Relaxed structures from a DFT study of HBr adsorbed on Ge(111), with one Cl on each top Ge atom

They can include metastable forms and reference structures, such as a clean host or a free molecule. Learned potentials proposed many of the starting structures, and made any amorphous part.

A slab (BrCl9Ge54H10), relaxed in r2SCAN+rVV10 with the first 27 atoms held:
74
Lattice="11.9997 0 0 -5.9999 10.3921 0 0 0 28" pbc="T T F"
H 0 0 5
H 4 0 5
H 8 0 5
H -2 3.464 5
H 2 3.464 5
H 6 3.464 5
H -4 6.928 5
H 0 6.928 5
H 4 6.928 5
Ge 0 0 6.541
Ge 4 0 6.541
Ge 8 0 6.541
Ge -2 3.464 6.541
Ge 2 3.464 6.541
Ge 6 3.464 6.541
Ge -4 6.928 6.541
Ge 0 6.928 6.541
Ge 4 6.928 6.541
Ge 0 2.309 7.357
Ge 4 2.309 7.357
Ge 8 2.309 7.357
Ge -2 5.773 7.357
Ge 2 5.773 7.357
Ge 6 5.773 7.357
Ge -4 9.237 7.357
Ge 0 9.237 7.357
Ge 4 9.237 7.357
Ge 0.002 2.308 9.793
Ge 4.002 2.308 9.793
Ge 8.003 2.308 9.793
Ge -1.998 5.771 9.793
Ge 2.003 5.771 9.793
Ge 6.003 5.771 9.793
Ge -3.998 9.236 9.793
Ge 0.003 9.236 9.793
Ge 4.003 9.236 9.793
Ge 2.004 1.152 10.613
Ge 6.004 1.152 10.613
Ge 10.004 1.152 10.614
Ge 0.004 4.616 10.614
Ge 4.005 4.616 10.615
Ge 8.004 4.616 10.616
Ge -1.996 8.08 10.612
Ge 2.005 8.08 10.612
Ge 6.004 8.079 10.615
Ge 2.004 1.152 13.061
Ge 6.008 1.153 13.061
Ge 10.007 1.152 13.062
Ge 0.006 4.614 13.063
Ge 4.006 4.615 13.064
Ge 8.006 4.615 13.065
Ge -1.995 8.076 13.061
Ge 2.007 8.079 13.06
Ge 6.006 8.079 13.064
Ge -1.993 3.46 13.843
Ge 2.008 3.46 13.842
Ge 6.007 3.46 13.843
Ge -3.993 6.923 13.843
Ge 0.009 6.923 13.836
Ge 4.007 6.924 13.843
Ge -5.992 10.387 13.842
Ge -1.992 10.388 13.83
Ge 2.009 10.387 13.836
Cl 3.995 0.003 15.992
Cl 6.011 3.45 15.996
Cl -1.987 3.457 15.996
Cl 2.011 3.457 15.995
Cl -3.982 6.926 15.996
Cl 0.012 6.926 15.993
Cl 4.004 6.926 15.996
Cl -5.988 10.386 15.995
Cl 2.008 10.383 15.993
H -0.139 9.321 17.691
Br 0.087 9.189 19.088
